Simulation summary

## β-Si3N4 (P63/m), Si on N's site next to a vacancy of N, charge +2, on the N site with 3 Si at 1.73 to 1.74 Å and the N site with 3 Si at 1.73 Å, atom: N with 4 Si at 1.86 to 1.92 Å, 1.9 Å from the defect
DFT (r2SCAN) results
remark: leaves out electrons in basins with no nucleus
ground-state Bader charge of N: -2.30 e
N Bader charge variation ΔQ with respect to the perfect lattice: 0.01 e